Calculated properties

Ag2PbS4Zn (No. 82), -1.5% biaxial strain in the (001) plane; SOGGA (remark: doubtful: differences from other cells or methods may come from unequal k-meshes, smearings or other settings; without LO-TO splitting); ω_max(Γ) 303 1/cm
AuNO2F6 (P2/m), at 1.5 GPa; HSE06+D3(BJ) (remark: without LO-TO splitting); ω_max(Γ) 2524 1/cm
CdCu2Se3SnTe (No. 8); r2SCAN (remark: without LO-TO splitting); ω_max(Γ) 220 1/cm
Be4CsP3 (No. 123), -1% uniaxial strain along [100]; GAM (remark: without LO-TO splitting); ω_max(Γ) 624 1/cm
Sb2Se2Te (No. 166), -3% uniaxial strain along [11-20]; LDA (remark: without LO-TO splitting); ω_max(Γ) 195 1/cm
Cl6Na2Pb (No. 164); PBEsol (remark: without LO-TO splitting); ω_max(Γ) 272 1/cm
GaMoZn2 (No. 123); vdW-DF2 (remark: without LO-TO splitting); ω_max(Γ) 201 1/cm
Al3Nb5 (No. 65); HSE06 (remark: without LO-TO splitting); ω_max(Γ) 335 1/cm
Mg2HgZn2Te5 (R3m); r2SCAN (remark: without LO-TO splitting); ω_max(Γ) 284 1/cm
Pb2S2Se4Te (No. 5); rVV10 (remark: without LO-TO splitting); ω_max(Γ) 251 1/cm
NbVFe (Imma), +2.4% biaxial strain in the (010) plane, other dimensions held; PBEsol (remark: without LO-TO splitting); ω_max(Γ) 351 1/cm
MgPb2SnS4 (P2/m), -1.2% uniaxial strain along [100]; r2SCAN (remark: without LO-TO splitting); ω_max(Γ) 249 1/cm
InMgScZn (No. 47); HSE12s (remark: without LO-TO splitting); ω_max(Γ) 266 1/cm
H2HfS (No. 31), on the lattice of HfSeH2; PBEsol (remark: without LO-TO splitting); ω_max(Γ) 1393 1/cm
Se2Sn (No. 166), at 4.5 GPa; vdW-DF3-opt1 (remark: without LO-TO splitting); ω_max(Γ) 244 1/cm
TiPt4Al (Cmmm), +1% biaxial strain in the (001) plane; r2SCAN (remark: without LO-TO splitting); ω_max(Γ) 362 1/cm